First-principles data

| Formula | Symmetry | Case | Functional | Remark | Result |
|---|---|---|---|---|---|
| Al2WO6 | P-31m | -2.4% biaxial strain in the (0001) plane | PET-OMat-S (machine-learned potential) | - | total energy per atom referenced to zero strain 16.39 meV per atom; mean in-plane normal stress in the tension-positive convention -11.66 GPa |
| VTa3 | P4/mmm, #123 | - | HSE06 | - | calculated energy band gap 0.00 eV |
| CuZnAs | P63mc, #186 | - | PBEsol | - | enthalpy of formation -0.02 eV per atom |
| Cu2AgC3N3S3 | Cm, #8 | - | HSE06 | - | enthalpy of formation 0.14 eV per atom |
| MgCu2HfTe4 | I-42m, #121 | biaxial ε∥ = -3%, (001) plane | HSE06 | - | calculated lowest direct bandgap 1.576 eV |
| CoPdGe4 | R-3m | -2% biaxial strain in the (0001) plane | PBEsol | - | lowest zone-center optical phonon frequency (negative if imaginary) 63.40 1/cm |
| Ba4LaNd3N4 | I4mm, #107 | - | HSE12 | doubtful: it includes the strain energy of another functional's geometry | mixing energy relative to BaLaN and BaNdN in the P4/nmm structure -202.6 meV per atom |
| PbCd2ZnSe4 | Pm, #6 | - | PBEsol | without LO-TO splitting | top zone-centre optical mode 214 1/cm |